Simulation summary

InGaZnO4 in a low-density amorphous state at 4.75 g/cm³, Zn atom (neighbours O at 1.91, 1.96, 1.99 and 2.05 Å; nearest metal Ga at 3.03 Å; 5.43 Å from the defect) at an O vacancy (charge +1; the missing O was bonded to 2 In and 1 Zn; nearest metals In at 2.1 Å, Zn at 2.5 Å, In at 2.5 Å, Ga at 3.1 Å and Ga at 3.6 Å)
functional: r²SCAN
remark: a learned potential made the glass; this form is never the stable one in HSE06
atomic s spin population ρs in the PAW sphere: 0.003 electrons
np↑ − np↓ within the atomic PAW sphere: 0.002 electrons
spin-up minus spin-down d occupation in the atom's PAW sphere: 0.002 electrons